## hydroxylated (101) surface of α-cristobalite SiO₂, 4.9 OH nm⁻², all single silanols, reaction O-Cu(hfac)* + N2H4 → O-Cu(NHNH2)* + Hhfac (co-reactant's ligand exchange; following O-H* + Cu(hfac)2 → O-Cu(hfac)* + Hhfac; the grafted Cu is bonded to one O of the surface), in-plane supercell area 1.63 nm²
r2SCAN+rVV10 results
ΔE_ZPE of the intrinsic activation barrier (adsorbed state → TS): -0.21 eV
zero-point correction to E_TS, with the separated reactants as the zero of energy: -0.08 eV
ZPE contribution to the adsorption energy of the precursor state before reaction: 0.12 eV
zero-point energy correction to the reaction energy from the separated reactants to the separated products: 0.03 eV